Calculated properties

We ran r²SCAN+rVV10 on single Mn atom on free-standing graphene with a C monovacancy whose 3 edge atoms are substituted by N (at the saddle point for penetration through the sheet) and found that its distance from the sheet's mid-plane is 0.00 Å, its Bader charge on the Mn atom is 1.34 e, its shortest Mn-N distance is 1.75 Å, its shortest Mn-C distance is 2.31 Å and its E_def of the sheet is 1.94 eV. We ran r²SCAN+rVV10 on one nickel atom on free-standing graphene with a six-atom hole (one ring) whose 6 rim atoms are replaced by oxygen (at the saddle point for penetration through the sheet) (remark: the saddle is unconfirmed) and found that its distance from the sheet's mid-plane is 1.98 Å, its Bader charge on the Ni atom is 0.20 e, its Hirshfeld atomic spin moment, Ni is 1.98 Bohr magnetons, its N↑ − N↓ is 2 Bohr magnetons, its shortest Ni-O distance is 2.12 Å and its shortest Ni-C distance is 2.33 Å. When one Hf atom on free-standing graphene with a four-atom vacancy (one C plus its three nearest neighbours removed) whose 6 rim atoms each carry one H (at its landing site) is calculated with r²SCAN+rVV10 (remark: this method missed its lab check), the distance from the sheet's mid-plane is 0.41 Å. When Cu adatom on free-standing 1L 1H-MoS2 with a MoS6 nanopore (one Mo and all six S bonded to it absent) (at its landing site) is calculated with r²SCAN+rVV10 (remark: this method missed its lab check), the distance from the sheet's mid-plane is 0.00 Å. We ran r²SCAN+rVV10 on one Sr atom on a free-standing graphene membrane from which one C atom has been removed (at its landing site) (remark: this method missed its lab check) and found that its distance from the sheet's mid-plane is 2.18 Å. When single Ga atom on unsupported 1H-phase TaS2 monolayer with one Ta atom removed (at its landing site) is calculated with rev-vdW-DF2 (remark: the same calculation in r2SCAN+rVV10 missed its lab check), the distance from the sheet's mid-plane is 2.78 Å. We ran r²SCAN+rVV10 on free-standing h-BN monolayer with one hexagonal ring removed and its 6 rim atoms each terminated with one H, plus one Bi adatom (at its landing site) (remark: this method missed its lab check) and found that its distance from the sheet's mid-plane is 2.89 Å. When one Sb atom on unsupported monolayer h-BN with a hole formed by removing one N and its three neighbours, its 6 rim atoms replaced with O (at the saddle point for penetration through the sheet) is calculated with r²SCAN+rVV10, the distance from the sheet's mid-plane is 0.00 Å, the Bader charge on the Sb atom is 0.11 e, the Hirshfeld atomic spin moment, Sb is 0.65 Bohr magnetons, the N↑ − N↓ is 1 Bohr magnetons, the shortest Sb-O distance is 2.61 Å and the shortest Sb-B distance is 2.99 Å. When a lone Mo atom on free-standing graphene with a divacancy edge-decorated by one H per rim atom (4 rim atoms) (at the site of strongest binding) is calculated with r²SCAN+rVV10 (remark: a lower state that displaces an atom of the sheet isn't counted), the distance from the sheet's mid-plane is 0.76 Å, the Bader charge on the Mo atom is 1.15 e, the Hirshfeld atomic spin moment, Mo is 1.78 Bohr magnetons, the N↑ − N↓ is 2 Bohr magnetons, the shortest Mo-H distance is 1.96 Å and the shortest Mo-C distance is 2.11 Å. We ran r²SCAN+rVV10 on isolated Sc atom on suspended pristine graphene (at the saddle point for penetration through the sheet) and found that its distance from the sheet's mid-plane is 0.05 Å, its Bader charge on the Sc atom is 1.75 e, its Hirshfeld atomic spin moment, Sc is 0.01 Bohr magnetons, its N↑ − N↓ is 1 Bohr magnetons, its shortest Sc-C distance is 2.02 Å and its E_def of the sheet is 13.91 eV. We ran r²SCAN+rVV10 on W on free-standing pristine 1L 1H-WSe2 under +4% biaxial strain (tensile) (at its landing site) (remark: this method missed its lab check) and found that its distance from the sheet's mid-plane is 3.06 Å. When one iron atom on a suspended hexagonal BN single layer with one boron monovacancy (at the saddle point for penetration through the sheet) is calculated with r²SCAN+rVV10, the distance from the sheet's mid-plane is 0.06 Å, the Bader charge on the Fe atom is 1.51 e, the Hirshfeld atomic spin moment, Fe is 3.90 Bohr magnetons, the N↑ − N↓ is 5 Bohr magnetons, the shortest Fe-N distance is 1.79 Å and the E_def of the sheet is 0.84 eV. When single Hf atom on freestanding pristine monolayer 1H-NbS2 (at the saddle point for penetration through the sheet) is calculated with rev-vdW-DF2, the distance from the sheet's mid-plane is 0.62 Å, the Bader charge on the Hf atom is 1.80 e, the Hirshfeld atomic spin moment, Hf is 0.00 Bohr magnetons, the N↑ − N↓ is 0 Bohr magnetons, the shortest Hf-S distance is 2.38 Å and the shortest Hf-Nb distance is 2.84 Å. We ran r²SCAN+rVV10 on a single Ru adatom on suspended graphene with one C vacancy, biaxially stretched by 6% (at the saddle point for penetration through the sheet) and found that its distance from the sheet's mid-plane is 0.00 Å, its Bader charge on the Ru atom is 0.73 e, its shortest Ru-C distance is 1.84 Å and its E_def of the sheet is 0.35 eV. We ran r²SCAN+rVV10 on single Co atom on free-standing graphene with a C monovacancy whose 3 edge atoms are substituted by N (at the saddle point for penetration through the sheet) and found that its distance from the sheet's mid-plane is 0.15 Å, its Bader charge on the Co atom is 0.94 e, its Hirshfeld atomic spin moment, Co is 1.94 Bohr magnetons, its N↑ − N↓ is 2 Bohr magnetons, its shortest Co-N distance is 1.71 Å and its E_def of the sheet is 1.67 eV. When Rh single atom on pristine 1T-phase HfSe2 monolayer, free-standing (at its landing site) is calculated with r²SCAN+rVV10 (remark: this method missed its lab check), the distance from the sheet's mid-plane is 1.97 Å.